Computed values

With hybrid DFT (HSE06), we obtain for N on O's site in amorphous Ga-Zn oxide (Ga:Zn = 1:2) (at an O site originally bonded to Ga at 1.86 Å, Ga at 1.88 Å, Zn at 1.96 Å) (remark: a learned potential made the glass; not checked against measurements, and a related check on crystals missed; one site in one model) a reaction energy for filling the oxygen vacancy with ½N<sub>2</sub> (charge state 0 → -1, Fermi level at the CBM, negative if favorable) of -0.88 eV and a reaction energy for filling the oxygen vacancy with ½N<sub>2</sub> (charge state +2 → -1, Fermi level at the CBM, negative if favorable) of -1.94 eV.